Simulation summary

Formula & Symmetry & Functional & Result \\
\hline
Na$_2$MgSiS$_4$ & I$\bar{4}$2m, tetragonal & DFT (PBEsol) & ρ 2.391 g/cc; average nearest-neighbor distance 2.389 Å; lattice parameter a 7.112 Å; unit cell dimension c 6.223 Å; avg. NN distance at the Si site (4 neighbors) 2.147 Å \\
YCu$_2$BiO$_2$Se$_2$ & Cm, monoclinic & hybrid DFT (HSE06) & ρ 7.588 g/cc; average nearest-neighbor distance 2.384 Å; lattice parameter a 16.52 Å; b lattice parameter 5.504 Å; unit cell dimension c 8.878 Å; angle between the a and c axes of the conventional cell 90.13 deg \\
WIr$_3$ & Pm$\bar{3}$m, cubic & DFT (r2SCAN) & ρ 21.79 g/cc; average nearest-neighbor distance 2.736 Å; lattice parameter a 3.870 Å; avg. NN distance at the Ir site (12 neighbors) 2.736 Å \\
FePtCo$_{14}$ & Amm2, orthorhombic & DFT (r2SCAN) & ρ 10.01 g/cc; average nearest-neighbor distance 2.467 Å; lattice parameter a 8.179 Å; b lattice parameter 5.022 Å; unit cell dimension c 8.693 Å; avg. NN distance at the Co site (12 neighbors) 2.505 Å \\
CoNiIr & P3m1 & DFT (PBEsol) & ρ 14.32 g/cc; average nearest-neighbor distance 2.484 Å; lattice parameter a 2.600 Å; unit cell dimension c 6.137 Å; avg. NN distance at the Ir site (12 neighbors) 2.592 Å \\
NbMoF6 & Fm-3m & DFT (PBEsol) & ρ 3.735 g/cc; lattice parameter a 8.136 Å \\
NaCu$_2$AsSe$_4$ & P$\bar{4}$2m, tetragonal & DFT (PBEsol) & ρ 4.840 g/cc; average nearest-neighbor distance 2.502 Å; lattice parameter a 5.179 Å; unit cell dimension c 6.919 Å; avg. NN distance at the Na site (6 neighbors) 3.130 Å \\
Lu2Cu2SrPbTe6 & Amm2 & hybrid DFT (HSE06) & ρ 7.357 g/cc; average nearest-neighbor distance 2.826 Å; lattice parameter a 11.17 Å; b lattice parameter 4.301 Å; unit cell dimension c 14.45 Å; average distance from the Te site to its first coordination shell 2.832 Å \\
Cd$_3$Cu$_3$TeS$_3$Se$_2$ & Cm, monoclinic & DFT (r2SCAN) & ρ 5.403 g/cc; average nearest-neighbor distance 2.367 Å; lattice parameter a 17.58 Å; b lattice parameter 3.990 Å; unit cell dimension c 8.158 Å; angle between the a and c axes of the conventional cell 102.3 deg \\
FeI$_4$ & I$\bar{4}$2m, tetragonal & r²SCAN+D3(BJ) & ρ 4.902 g/cc; average nearest-neighbor distance 2.505 Å; lattice parameter a 5.777 Å; unit cell dimension c 11.44 Å; average distance from the I site to its first coordination shell 2.505 Å \\
In$_5$Al$_3$P$_4$Sb$_4$ & R3m, rhombohedral & DFT (r2SCAN) & ρ 4.667 g/cc; average nearest-neighbor distance 2.560 Å; lattice parameter a 4.299 Å; unit cell dimension c 84.43 Å; avg. NN distance at the P site (4 neighbors) 2.562 Å \\
CoPtPd$_2$Si$_5$ & P3m1, trigonal & DFT (r2SCAN) & ρ 7.352 g/cc; average nearest-neighbor distance 2.347 Å; lattice parameter a 3.735 Å; unit cell dimension c 11.35 Å; avg. NN distance at the Pd site (8 neighbors) 2.568 Å \\